Calculations on a neutral nitrogen monovacancy (VN) in TaNbCN (R3m) (relative to the pure elements, supercell of 28 atoms) with DFT-LDA yield a defect formation energy of 2.0 eV. With optB88-vdW, we obtain for a neutral carbon interstitial defect (C_i) in MnP-type platinum silicide (Si-rich limit, 32-atom supercell) (remark: doubtful: it includes the strain energy of another functional's geometry) a defect formation energy of 4.3 eV. Calculations on a neutral gallium monovacancy (VGa) (site 1 of 2) in Ga2AlN3 (P3m1) (relative to the pure elements, supercell of 24 atoms) with PW91 (remark: doubtful: it includes the strain energy of another functional's geometry) yield a defect formation energy of 6.7 eV. Calculations on a neutral rubidium monovacancy (VRb) in RbAgF3 (Pm-3m) (relative to the pure elements, supercell of 35 atoms) with PET-MAD-S 1.6 (machine-learned potential) yield a defect formation energy of 5.1 eV. Calculations on neutral antisite zirconium on the tungsten sublattice (ZrW) in ZrWS2 (Pmm2) (relative to the pure elements, supercell of 32 atoms) with GGA-PBE yield a defect formation energy of -3.4 eV. Calculations on a neutral W-on-Mo antisite (site 1 of 2) in WMo3Te8 (P-6m2) (36-atom cell, from the pure elements) with PET-OMat-S (machine-learned potential) (remark: doubtful: it includes the strain energy of another functional's geometry) yield a defect formation energy of 0.6 eV. Calculations on the neutral vacancy (VSi) in 2H-silicon (relative to the pure elements, supercell of 36 atoms) with GFN1-xTB (tight binding) yield a defect formation energy of 2.7 eV. In experiments on Si (Fd-3m), the vacancy formation energy is 4 eV (high-purity bulk, sealed in hydrogen atmosphere). With DFT-LDA, we obtain for a neutral Ga vacancy in GaAlAsSb (R3m) (under +0.8% of biaxial strain in the (0001) plane (on the ordered crystal's own axes), 28-atom cell, from the pure elements) (remark: doubtful: it includes the strain energy of another functional's geometry) a defect formation energy of 2.6 eV. With PW91, we obtain for a neutral indium monovacancy (VIn) in CsInO2 (P63/mmc) (relative to the pure elements, supercell of 32 atoms) (remark: doubtful: it includes the strain energy of another functional's geometry) a defect formation energy of 7.8 eV. Calculations on a neutral platinum monovacancy (VPt) in PtTe (R-3m) (Te-rich limit, 28-atom supercell) with PET-OMat-S (machine-learned potential) yield a defect formation energy of 1.2 eV. With DFT-LDA, we obtain for a neutral helium interstitial defect (He_i) in aluminum selenide (Cc) (Se-rich limit, 30-atom supercell) (remark: doubtful: it includes the strain energy of another functional's geometry) a defect formation energy of 0.4 eV. With SevenNet-l3i5 (machine-learned potential), we obtain for a neutral lithium interstitial defect (Li_i) in Sc3In4GaBAl3N12 (P3) (relative to the pure elements, supercell of 24 atoms) a defect formation energy of 0.2 eV. Calculations on a neutral Sb vacancy in paraelectric SbSI (Pnma) (24-atom cell, from the pure elements) with vdW-DF-cx (remark: doubtful: it includes the strain energy of another functional's geometry) yield a defect formation energy of 2.7 eV. Calculations on neutral antisite lead on the calcium sublattice (PbCa) in Ca3PbF8 (Pm-3m) (relative to the pure elements, supercell of 24 atoms) with GGA-PBE yield a defect formation energy of 4.8 eV. With r²SCAN, we obtain for a neutral Ge vacancy (site 2 of 5) in SiGe5N8 (Pm) (28-atom cell, from the pure elements) (remark: doubtful: it includes the strain energy of another functional's geometry) a defect formation energy of 9.3 eV. Calculations on a neutral selenium monovacancy (VSe) (site 2 of 3) in Bi2Sb2Se3Te3 (Cm) (relative to the pure elements, supercell of 30 atoms) with PET-OMAD-S (machine-learned potential) (remark: doubtful: it includes the strain energy of another functional's geometry) yield a defect formation energy of 2.1 eV.